{"formula": "GdSeO3Cl", "sg": "No. 62", "xc": "PBEsol", "computed band-gap energy [eV]": 3.19}
{"formula": "Hf2Rh", "sg": "No. 227", "case": "Hf-site Zr (Zr_Hf) (6-fold site), 1/16 substitution", "xc": "PBEsol", "density of electronic states g(E) within roughly 0.4 eV on either side of the Fermi level [states/eV per atom]": 0.921}
{"formula": "Ta5Mn4Fe", "sg": "P4/mmm", "case": "(110) surface, 4.3 Å film", "xc": "r2SCAN", "density of electronic states g(E) within roughly 0.2 eV on either side of the Fermi level [states/eV per atom]": 0.951, "maximum local spin moment [μ_B]": 2.774}
{"formula": "SrPdAs", "sg": "Cmcm", "xc": "optPBE-vdW", "volume per atom [Å^3/atom]": 24.4}
{"formula": "Li2Bi2SeS", "sg": "No. 6", "xc": "ωB97X", "remark": "doubtful: it includes the strain energy of another functional's geometry", "ΔE_mix vs. P21/m LiBiS and P21/m LiBiSe [meV/atom]": 3.177}
{"formula": "RuCuZn2", "sg": "No. 123", "xc": "PBEsol", "density of electronic states g(E) within roughly 0.4 eV on either side of the Fermi level [states/eV per atom]": 0.409}
{"formula": "U3WN8", "sg": "No. 221", "xc": "TM", "computed band-gap energy [eV]": 0.58}
{"formula": "AuAgIn", "sg": "P4/nmm", "xc": "MACE-MPA-0 (machine-learned potential)", "arithmetic mean of the Voigt and Reuss shear moduli [GPa]": 14.48, "VRH Young's modulus [GPa]": 40.84, "elastic stiffness c11 [GPa]": 76.94, "elastic stiffness c12 [GPa]": 69.59, "elastic stiffness c13 [GPa]": 67.98, "elastic stiffness c33 [GPa]": 145.5}
{"formula": "ZrCuGa", "sg": "P-6m2", "case": "neutral Ga-on-Zr antisite (site 2 of 2), 36-atom cell", "xc": "r2SCAN", "mean radial displacement of the defect's first coordination shell (positive outward) [Å]": -0.025, "maximum atomic displacement in the host lattice [Å]": 0.107}
{"formula": "A15 Mo3Al", "xc": "PBEsol", "density of electronic states g(E) within roughly 0.4 eV on either side of the Fermi level [states/eV per atom]": 0.436}
{"formula": "CdSn7O8", "sg": "Amm2", "case": "neutral Sn vacancy (site 3 of 5), 32-atom cell, from the pure elements", "xc": "HSE06+D3(BJ)", "remark": "doubtful: it includes the strain energy of another functional's geometry", "E_f [eV]": 2.60}
{"formula": "V7Ir", "sg": "No. 139", "case": "neutral antisite vanadium on the Ir sublattice, calculated in a cell of 32 atoms", "xc": "GAM", "density of electronic states g(E) within roughly 0.4 eV on either side of the Fermi level [states/eV per atom]": 1.224}
{"formula": "TaMo4", "sg": "No. 139", "case": "Mo-site W (W_Mo) (8-fold site), 1/20 substitution", "xc": "PBEsol", "substitution energy E_sub [eV]": -0.03}
{"formula": "Ba2Pb", "sg": "No. 62", "case": "(001) facet, t_film = 21.2 Å", "xc": "PBEsol", "work function φ [eV]": 2.84}
{"formula": "Hf4Co7Ge6", "sg": "No. 229", "case": "Co-site W (W_Co) (6-fold site), 1/14 substitution", "xc": "r2SCAN", "cell length a [Å]": 7.818, "mean distance between the dopant and its 6 nearest neighbours [Å]": 2.564, "lattice volume change on a per-atom basis [%]": 1.488}
{"formula": "Mn2MoWPt2Ni2", "sg": "No. 69", "xc": "PET-OMat-S (machine-learned potential)", "transverse sound velocity vt of the polycrystalline aggregate [km s⁻¹]": 2.736, "ΘD (elastic) [K]": 381.7}